Calculated properties

## Hf$_{2}$AlN MAX phase
DFT-r2SCAN results
V/N: 15.6 Å3/atom